An O atom (of a hydroxyl; neighbours Ga at 1.96 Å (which has 5 O), Zn at 2.15 Å (5 O), In at 2.63 Å (4 O); H at 0.965 Å; 0.97 Å from the defect) at interstitial H (charge -1; as a hydroxyl; nearest metals Ga at 2.5 Å, Zn at 2.7 Å, In at 3.0 Å, In at 3.2 Å and Zn at 3.6 Å) in InGaZnO4 (amorphous) was studied in r2SCAN ΔSCF (remark: a learned potential made the glass; metals trap two of the electrons, and in HSE06 such forms are almost never as stable as charge +1; includes a lasting rearrangement of the glass; without the cell's charged background, about 0.2 eV higher per unit of positive charge), where its O 1s chemical shift in binding energy, referenced to the average of all O sites in the defect-free film equals 1.74 eV.